First-principles data

crystal; symmetry; case; method; remark; result
hexagonal Al3Sc2Zn(10-10) slab; P6_3/mmc; 9.2 Å thick; SG4; doubtful: it includes the strain energy of another functional's geometry; surface energy 1.56 J m⁻²
orthorhombic CoNi5Zn6(010) slab; Cmmm; 11.6 Å thick; PET-OMat-S (machine-learned potential); -; surface energy 1.52 J m⁻²
trigonal MoSeTe3Zr; P3m1; Te-site I (I_Te) (site 3 of 3), 1 in every 12 substituted; r²SCAN+SOC; -; N(E) within ~0.4 eV of EF 0.378 states/eV per atom
hexagonal Fe2Mo; P6_3/mmc; -; PBEsol; doubtful; "N(E) within ~0.4 eV of EF 1.215 states/eV per atom; spin polarization near EF 9.58 %; max. atomic spin moment ms 1.006 Bohr magnetons"
hexagonal PRbZn; P-6m2; -; PBEsol; -; electron effective mass m* 0.14 m_0
monoclinic Ag2HgS3SeSi; Cm; -; r2SCAN; -; "unit cell dimension a 8.053 Å; lattice constant b 7.897 Å; c-axis lattice parameter 7.033 Å"
monoclinic C2N2NiS2; C2/m; neutral N vacancy (V_N), relative to the pure elements, supercell of 42 atoms; vdW-DF; doubtful: it includes the strain energy of another functional's geometry; formation energy E_f 1.91 eV
TiZn3; -; thin film exposing the (0001) face, thickness ~8 Å, Pt replacing the outermost Zn atoms; PBEsol; -; "mean nearest-neighbour distance 2.624 Å; thickness t measured between outermost atomic centres 6.625 Å; nearest-neighbor distance between a substituted site and the rest of the film 2.576 Å"